DFT results

Calculations on an O atom (bonded to 2 In and 1 Ga; 3.20 Å from the defect) at interstitial H (charge -1; as H on metal; nearest metals Ga at 1.7 Å, In at 1.9 Å, In at 2.4 Å, Ga at 2.9 Å and Ga at 3.4 Å) in a-InGaO (In:Ga = 1:2) with DFT (r2SCAN) (remark: not checked against measurements; a learned potential made the glass; usually not the lowest form at this charge; without the cell's charged background, about 0.2 eV higher per unit of positive charge; with the core hole its sign may differ) yield an initial-state O 1s binding-energy shift (relative to its element's mean in the defect-free film) of -0.80 eV and an initial-state O 1s binding-energy shift (relative to the same atom without the defect) of -0.32 eV. With DFT (r2SCAN), we obtain for an O atom (bonded to 1 Ga and 2 Zn; 3.06 Å from the defect) at an O vacancy with one H 4.2 Å away (charge -1; as H on metal; the missing O was bonded to 4 Zn; the metals nearest to the vacant site are Zn at 1.5 Å, Zn at 1.7 Å, In at 2.1 Å, Zn at 2.7 Å and Zn at 3.3 Å) in amorphous In-Ga-Zn-O (In:Ga:Zn = 1:1:4) (remark: not checked against measurements; a learned potential made the glass; it may ionize in a larger cell; metals trap two of the electrons, and in HSE06 such forms are almost never as stable as charge +1; without the cell's charged background, about 0.2 eV higher per unit of positive charge; with the core hole its sign may differ) an initial-state O 1s binding-energy shift (relative to its element's mean in the defect-free film) of -0.12 eV and an initial-state O 1s binding-energy shift (relative to the same atom without the defect) of 0.01 eV.